amorphous SiO₂ surface model (OH coverage = 4.1 nm⁻²), band of the Si-O stretch of O bonded to Ru and Si (the higher in wavenumber of 2 such; one mode per cell) at the reacting site after the step O-H* + O-Ru(C5H5)* → (O)2Ru* + CpH (earlier: RuCp2 binds at O-H and loses Cp as CpH), cell area 1.5 nm² | rev-vdW-DF2 (remark: one small patch, and a learned potential made the glass; the product may have lower forms) | mean length of the stretching bonds: 1.618 Å